Simulation summary

With r2SCAN+rVV10, we obtain for a free-standing (100) film of 8 cation layers cut from tetragonal (P42/nmc) HfO2 (indexed on a 3.6 × 3.6 × 5.2 Å cell, with 3 × (O added as a peroxide) on each face per 37 Å² cell) (remark: not checked against measurements; it may have no barrier to the lower form; only metastable) an effective coordination number in cation layer 7 (counted from the face with the higher vacuum level) of 6.7 and an effective coordination number in cation layer 8 (counted from the face with the higher vacuum level) of 7.0.

With r2SCAN+rVV10, we obtain for a substrate-free Hf0.5Zr0.5O2 film with a thickness of 8 cation layers, cut parallel to the (011) plane of the polar Pca21 crystal (polar axis c, Hf and Zr in alternate planes, at +3% biaxial strain, with 1 × (OH⁻ added on the positive face and H⁺ added on the negative face) per 40 Å² cell) (remark: not checked against measurements) an effective coordination number in cation layer 7 (counted from the polarization's positive face) of 6.5 and an effective coordination number in cation layer 8 (counted from the polarization's positive face) of 5.1.

With r2SCAN+rVV10, we obtain for a substrate-free ZrO2 film with a thickness of 8 cation layers, cut parallel to the (101) plane of the polar Pca21 crystal (polar direction c, strained -1.5% along both in-plane directions, compensating ions added per 36 Å² cell: 1 OH⁻ on the positive side, 1 H⁺ on the negative side) (remark: not checked against measurements) an effective coordination number in cation layer 7 (counted from the polarization's positive face) of 6.4 and an effective coordination number in cation layer 8 (counted from the polarization's positive face) of 5.1.